crystal; space group; system; method; remark; result
tetragonal NiZrP2; #129; S-on-P substitution (8-fold site), sublattice concentration 1/16; DFT (r2SCAN); -; substitution energy 0.1 eV
rhombohedral NpO2F2; #166; 2D sheet, 2 monolayers; hybrid DFT (HSE06); -; largest spin moment on one atom 1.122 μB
PbS2; -; thin (010)-oriented layer, around 10 angstroms thick, outermost lead swapped out for tin; hybrid DFT (HSE06); -; electron affinity 3.7 eV
Nb5CrMn4; P4/mmm; (101) surface, 11.9 Å film; HSEsol; -; "density of states within about 0.2 eV of the Fermi level 0.397 states/eV per atom; spin polarisation near the Fermi level -6.52 %; largest spin moment on one atom 4.301 μB"
Ta5Mo4Co; P4/mmm; (110) surface, 6.8 Å film; DFT (r2SCAN); -; "density of states within about 0.2 eV of the Fermi level 0.896 states/eV per atom; spin polarisation near the Fermi level -8.14 %; largest spin moment on one atom 1.661 μB"
Mn2ZrWO8; Cmmm; -; DFT (r2SCAN); "not the ground state; doubtful"; electron effective mass 1.51 electron masses
tetragonal CaZn4Si3; #123; neutral Ca vacancy, periodic cell with 32 atoms; BEEF-vdW; -; density of states within about 0.4 eV of the Fermi level 0.224 states/eV per atom
FeCo10Ni; Pmm2; -; DFT (r2SCAN); -; magnetic moment 1.7 μB per atom
cubic InNiSb; #216; (110) facet, t_film = 8.7 Å; DFT-PBEsol; -; surface energy 0.7 J/m²
tetragonal YCo2Ga2; #129; -; DFT-PBEsol; without LO-TO splitting; highest zone-center phonon 289 cm⁻¹
trigonal HfZr2MoN4; #156; C-on-N substitution (next to 3 Hf and 3 Mo), sublattice concentration 1/16; hybrid DFT (HSE06); -; density of states within about 0.4 eV of the Fermi level 0.345 states/eV per atom
Ag4Ge2S4TeSe; Cm; -; PET-OMat-S (machine-learned potential); -; "shear modulus (Hill average) 14.22 GPa; Young's modulus (Hill average) 38.76 GPa; highest zone-centre vibration of the computed cell 374.5 cm⁻¹; energy of mixing from Ag2GeS2Se and Ag2GeS2Te in the Cmc21 structure 2.827 meV/atom; Poisson's ratio (Hill average) 0.363; longitudinal speed of sound in a polycrystal 3.623 km/s"
monoclinic Sc6GeTe5; #12; (010) facet, t_film = 12.2 Å; DFT-PBEsol; -; work function 3.4 eV
Ag2SiSeTe2; Cmc21; -; MACE-MPA-0 (machine-learned potential); without LO-TO splitting; highest zone-center phonon 326 cm⁻¹
Nb4SnC2S; P-6m2; (11-20) surface, 8.1 Å film; DFT (r2SCAN); -; "mean distance to the nearest neighbour 2.284 Å; distance between the film's outermost nuclei 7.154 Å; shortest distance between two atoms 2.064 Å"
hexagonal BaSn3; #194; (0001) facet, t_film = 10.8 Å; DFT-PBEsol; doubtful; work function 3.7 eV
BaPtBiO6; P312; neutral H interstitial, 27-atom cell; HSE03+SOC; -; density of states within about 0.4 eV of the Fermi level 0.291 states/eV per atom
monoclinic Mo3WSe6S2; #8; -; GFN1-xTB (tight binding); doubtful: it includes the strain energy of another functional's geometry; energy of mixing from Mo3WS8 and Mo3WSe8 in the Imm2 structure -12.56 meV/atom
trigonal MgRh3In2; #164; (10-10) facet, t_film = 3.9 Å; DFT (LDA); -; work function 4.6 eV
monoclinic HfTa2Nb2C5; #12; -; hybrid DFT (HSE06); doubtful: it includes the strain energy of another functional's geometry; formation energy -0.8 eV per atom
monoclinic Nb2Se; #12; (100) facet, t_film = 20.8 Å; r2SCAN+SOC; -; work function 3.9 eV
triclinic Na2TiNi2S4; #2; Co-on-Ni substitution, sublattice concentration 1/6; DFT-PBEsol; -; "lattice constant a 3.489 Å; lattice constant b 6.730 Å; lattice constant c 6.887 Å; mean distance from the doped site to its 6 nearest neighbours 2.304 Å; change in volume per atom 0.173 %"
monoclinic BaSe2O5; #15; -; PBEsol+D3; -; hole mass (harmonic mean over directions) 1.394 m_e
tetragonal MgPt2; #141; Pb-on-Mg substitution, sublattice concentration 1/8; DFT (r2SCAN); doubtful; substitution energy 1.9 eV